Calculated properties

Compound & Symmetry & Method & Remark & Result & observed \\
\hline
Al$_2$OTi$_3$ & #213 & r²SCAN with the coupling to phonons & - & Sommerfeld coefficient γ (r2SCAN, SOC-corrected where applicable) 8.66 mJ/(mol K²) & - \\
SrFeSbO5 & Pbam & r2SCAN & without LO-TO splitting & highest-frequency Γ mode without LO–TO splitting 701 1/cm & - \\
orthorhombic lanthanum dititanate & #36 & HSE06 & - & theoretical electronic band gap 4.39 eV & La2Ti2O7 (P21): optical gap = 4.0 eV \\
ordered InAs$_{0.5}$P$_{0.5}$ & #115 & the Bethe-Salpeter equation for an X-ray absorption spectrum (on r²SCAN's bands) & - & BSE-calculated cross-section σ at the first peak of the phosphorus K-edge NEXAFS spectrum 0.28 Mb & - \\